When a Ga atom (bonded to 4 O at 1.82 to 1.87 Å) (the highest in coupling of 3 such) in a-InGaZnO$_{4}$ at a low density of 5.53 g/cm³ (defect-free, quenched sample 1) is calculated with HSE06 on r2SCAN geometries (remark: such values missed their lab check; a learned potential made the glass), the quadrupole coupling C_Q of ⁷¹Ga is 17.6 MHz.
We ran HSE06 on r2SCAN geometries on a Ga atom (bonded to 5 O; 2.61 Å from the defect) at interstitial H (charge -1; as H on metal; nearest metals Ga at 1.7 Å, In at 1.7 Å, Ga at 2.6 Å, In at 2.9 Å and In at 3.4 Å) in a-In-Ga-O (cation ratio In:Ga = 3:1) (remark: such values missed their lab check; a learned potential made the glass; usually not the lowest form at this charge; includes a lasting rearrangement of the glass) and found that its quadrupole coupling C_Q of ⁷¹Ga is 12.7 MHz.
We ran LAK on r2SCAN geometries on a Ga atom (bonded to 5 O at 1.83 to 2.18 Å) in amorphous Ga-Zn oxide (Ga:Zn = 5:1) (defect-free, quenched sample 1) (remark: such values missed their lab check; a learned potential made the glass) and found that its quadrupole coupling C_Q of ⁷¹Ga is 23.3 MHz.
When a Ga atom (bonded to 6 O; 3.73 Å from the defect) at interstitial H (charge -1; as H on metal; nearest metals Ga at 1.6 Å, Ga at 1.7 Å, Ga at 2.9 Å, Ga at 3.1 Å and Ga at 3.2 Å) in non-crystalline In–Ga–Zn oxide with [In]:[Ga]:[Zn] = 1:4:1 is calculated with HSE06 on r2SCAN geometries (remark: such values missed their lab check; a learned potential made the glass; usually not the lowest form at this charge; the sign means little, as η is near 1), the quadrupole coupling C_Q of ⁷¹Ga is -12.9 MHz.
We ran r²SCAN on a Ga atom (bonded to 5 O at 1.86 to 2.07 Å) in non-crystalline In–Ga–Zn oxide with [In]:[Ga]:[Zn] = 1:3:2 (defect-free, quenched sample 2) (remark: such values missed their lab check; a learned potential made the glass) and found that its quadrupole coupling C_Q of ⁷¹Ga is 11.5 MHz and its field-gradient asymmetry η is 0.14.
When a Ga atom (bonded to 4 O at 1.85 to 1.91 Å) in Ga$_{2}$O$_{3}$ in the amorphous state (defect-free, quenched sample 3) is calculated with LAK on r2SCAN geometries (remark: such values missed their lab check; a learned potential made the glass), the quadrupole coupling C_Q of ⁷¹Ga is 32.8 MHz.
We ran r²SCAN on a Ga atom (neighbours O at 1.84, 1.85, 1.89, 1.95 and 2.28 Å; nearest metal Ga at 2.90 Å; 2.37 Å from the defect) at interstitial H (charge +1; as a hydroxyl; nearest metals Ga at 2.4 Å, Zn at 2.5 Å, Zn at 2.5 Å, Ga at 2.7 Å and Ga at 2.8 Å) in a-Ga-Zn-O (cation ratio Ga:Zn = 2:1) (remark: such values missed their lab check; a learned potential made the glass; the sign means little, as η is near 1) and found that its quadrupole coupling C_Q of ⁷¹Ga is -16.8 MHz and its field-gradient asymmetry η is 0.95.
When a Ga atom (neighbours O at 1.81, 1.84 and 1.92 Å; H at 1.60 Å; nearest metal Ga at 2.93 Å; 1.6 Å from the defect) at an O vacancy holding two H (charge 0; as two H on metals; the missing O was bonded to 1 In and 2 Ga; nearest metals Ga at 1.8 Å, In at 2.1 Å, Ga at 2.9 Å, Ga at 3.0 Å and Ga at 3.3 Å) in a-In-Ga-O (cation ratio In:Ga = 1:1) is calculated with LAK on r2SCAN geometries (remark: such values missed their lab check; a learned potential made the glass; includes a lasting rearrangement of the glass), the quadrupole coupling C_Q of ⁷¹Ga is -18.0 MHz and the field-gradient asymmetry η is 0.70.